DFT results

Compound & Symmetry & Theory & Result \\
\hline
orthorhombic Eu2RhPdGa4 & Amm2, orthorhombic & DFT-r2SCAN & states at the Fermi level 0.76 per eV per atom \\
monoclinic Pb3(XeF2)11(PF6)6 & C2/m, monoclinic & r²SCAN+rVV10 & mean Bader basin volume (Pb) 19.2 Å³; mean Bader basin volume (P) 2.2 Å³; mean Bader basin volume (Xe) 32.3 Å³; mean Bader basin volume (F) 14.3 Å³ \\
PtCuZnAl & F-43m & DFT-r2SCAN & states at the Fermi level 0.26 per eV per atom \\
tetragonal BaMgBiF & P4/nmm, tetragonal & r²SCAN+rVV10 & formation energy -2.12 eV/atom \\